Computed values

Crystal; Case; Theory; Remark; ΔΔE_TS (covered − clean, each vs. gas phase) [eV]
SiH3CH3* scission to SiH2CH3* + H* on Si-terminated PtSi (011) (axis convention b < a < c) precovered by 15.8 Si nm⁻²; 1.58 nm² of surface per periodic cell; rev-vdW-DF2; "this method missed its lab check on clean surfaces' barriers; the surface itself rearranges; the search may have missed a lower arrangement of the layer; it binds differently on the clean surface"; 0.35
the reaction Rh(Me-amd)(CO)2* + O* → Rh(CH3NC(CH3)NCH2)(CO)2* + OH* on Rh(111) precovered with 10.2 O per nm²; 1.57 nm² cell, Me-amd: N,N'-dimethylacetamidinate; RPBE//rev-vdW-DF2; "the barrier may be too high, as the path starts above the reactants' lowest state; the clean surface's cell may differ in width; it binds differently on the clean surface"; 1.86
SiH3CH3* → CH3* + SiH3* on the Co/Si-terminated CoSi(100) surface with 0.6 iPr-dad nm⁻² preadsorbed; 1.56 nm² cell, iPr-dad: 1,4-diisopropyl-1,4-diazabutadiene; rev-vdW-DF2; "this method missed its lab check on clean surfaces' barriers; the barrier may be too high, as the path starts above the reactants' lowest state; the clean surface was searched harder than the layer; the clean surface's value is doubtful; the clean surface's cell may differ in width"; 0.30
the reaction Ni(iPr-dad)2* → Ni(iPr-dad)* + iPr-dad* on Ni/Si-terminated NiSi(111) precovered with 7.8 Ni per nm²; 1.54 nm² cell, iPr-dad: 1,4-diisopropyl-1,4-diazabutadiene; RPBE//rev-vdW-DF2; "the clean surface's value is doubtful; DFT didn't follow the whole path; it binds differently on the clean surface"; -0.17
Ni(CH2CHCH2)2(ads) → Ni(CH2CHCH2)(CH2CHCH)(ads) + H(ads) on NiSi2(111) (Si termination, Ni precoverage 15.6 nm⁻²); 1.15 nm² of surface per periodic cell; rev-vdW-DF2; "this method missed its lab check on clean surfaces' barriers; the barrier may be too low, as DFT didn't follow the whole path; it binds differently on the clean surface"; -0.36
TaBr* decomposition into Ta* and Br* on the Al-terminated (110) surface of Al3Ta precovered with 2.9 I atoms per nm²; 1.4 nm² of surface per periodic cell; RPBE//rev-vdW-DF2; -; -0.92
reaction Ir(CH2CHCHCH2)(Cp)* → Ir(Cp)* + CH2CHCHCH2* on Ir(111) precovered with 7.4 O per nm²; 1.61 nm² of surface per periodic cell; optB88-vdW//rev-vdW-DF2; "the same calculation in rev-vdW-DF2 missed its lab check on clean surfaces' barriers; DFT didn't follow the whole path; the clean surface's value is doubtful; it binds differently on the clean surface"; -0.13
dissociation of adsorbed SiHCl3 into SiCl3* and H* on Si-terminated NbSi2(10-12) bearing 7.8 CH3 per nm²; 1.53 nm² of surface per periodic cell; r2SCAN+rVV10//rev-vdW-DF2; "the same calculation in rev-vdW-DF2 missed its lab check on clean surfaces' barriers; the surface itself rearranges; the layer rearranges into a higher form than its reference, and a lower one may exist; may include a further rebuilding of the surface; the saddle is mainly another motion than the bond's breaking; the clean surface's value is doubtful"; 1.18
reaction of adsorbed MoO2F2 with adsorbed Zn to give adsorbed MoO2F and adsorbed ZnF on Mo(110) pre-covered with 14.3 Zn atoms per nm²; 1.12 nm² of surface per periodic cell; optB88-vdW//rev-vdW-DF2; "the same calculation in rev-vdW-DF2 missed its lab check on clean surfaces' barriers; the clean surface's value is doubtful; the barrier may be too low, as DFT didn't follow the whole path; only an estimate, as no saddle converged"; 3.03
reaction Si2H6* → 2 SiH3* on Si-terminated IrSi(011) (axes b < a < c) precovered with 4.4 PF3 per nm²; 1.57 nm² of surface per periodic cell; r2SCAN+rVV10//rev-vdW-DF2; "the same calculation in rev-vdW-DF2 missed its lab check on clean surfaces' barriers; only an estimate, as no saddle converged; it binds differently on the clean surface; the clean surface's value is doubtful; further bonds break past the saddle"; 0.87
dissociation of adsorbed Ru(PF3)5 to adsorbed Ru(PF3)4 and PF3 on the Ru(0001) surface with NH preadsorbed at a coverage of 5.7 nm⁻²; 1.59 nm² of surface per periodic cell; RPBE//rev-vdW-DF2; "only an estimate, as no saddle converged; the clean surface's value is doubtful"; -0.32
reaction Ti(N(CH3)2)3(Cp)* → Ti(cyclo[CCHCHCHCH])(N(CH3)2)3* + H* on Si-terminated C54-TiSi2(111) precovered with 13.2 H per nm²; 1.82 nm² of surface per periodic cell; rev-vdW-DF2; "this method missed its lab check on clean surfaces' barriers; the layer has a lower arrangement that the search missed; the surface itself rearranges; counts from the reactant's rearranged layer; the top may be too high, as its layer is in a higher form than the reactant's; the search may have missed a lower arrangement of the layer; may include a further rebuilding of the surface; the clean surface was searched harder than the layer; it binds differently on the clean surface"; 0.55
elementary step SiCl4* → SiCl3* + Cl* on RuSi(110) (CsCl structure, Ru/Si termination) precovered with 12.3 F nm⁻²; 0.97 nm² of surface per periodic cell; rev-vdW-DF2; "this method missed its lab check on clean surfaces' barriers; the layer has a lower arrangement that the search missed; the surface itself rearranges; counts from the reactant's rearranged layer; the top may be too high, as its layer is in a higher form than the reactant's; may include a further rebuilding of the surface; only an estimate, as no saddle converged; DFT didn't follow the whole path; the clean surface's value is doubtful; it binds differently on the clean surface"; 2.75
the reaction Ni(iPr-amd)2* → Ni(CH3CH(CH3)NC(CH3)NC(CH3)CH3)(iPr-amd)* + H* on Al/Ni-terminated NiAl(110) precovered with 21.9 Ni per nm²; 1.64 nm² cell, iPr-amd: N,N'-diisopropylacetamidinate; optB88-vdW//rev-vdW-DF2; "the same calculation in rev-vdW-DF2 missed its lab check on clean surfaces' barriers; the program warned about an electronic state; the clean surface was searched harder than the layer; it binds differently on the clean surface"; -2.45
SiH2Cl2(ads) → SiHCl2(ads) + H(ads) on Mo3Si(110) (Si termination, I precoverage 5.9 nm⁻²); 1.35 nm² of surface per periodic cell; optB88-vdW//rev-vdW-DF2; "the same calculation in rev-vdW-DF2 missed its lab check on clean surfaces' barriers; it binds differently on the clean surface"; 2.12
splitting of surface-bound ScI3 into surface-bound ScI2 and I on the Al/Sc-terminated (111) face of Al3Sc already carrying 8.6 CH3 adsorbates per square nanometer; 1.16 nm² of surface per periodic cell; RPBE//rev-vdW-DF2; it binds differently on the clean surface; 3.32